DFT results

Ga2 Lu1 O6 Y1 (Imm2, No. 44), point defect Cl_O (next to 2 Ga and 1 Lu), Cl doping level: 16.7% by r2SCAN meta-GGA → a 5.604 Å, b 8.601 Å, c lattice constant 5.577 Å, doped-site bond distance d_avg, averaged over the 3 nearest neighbours 2.617 Å, atomic volume change ΔΩ/Ω0 23.08 %